orthorhombic Sc₇Si₃ [Pnma, orthorhombic] by r²SCAN (remark: the magnetic order is undecided) -> maximum magnetic moment on an individual atom 0.18 μ_B, magnetization 0.01 T, absolute spin polarisation at the Fermi level 6 %, E(lowest non-FM order) − E(FM) 1 meV per magnetic atom